Simulation summary

PET-OMat-S (machine-learned potential) gives CoNi3 (space group I4/mmm) (remark: without LO-TO splitting) a top zone-centre optical mode of 275 cm-1.
PET-OMAD-S (machine-learned potential) gives Cu2SiS2Se (space group Imm2) (remark: without LO-TO splitting) a top zone-centre optical mode of 525 cm-1.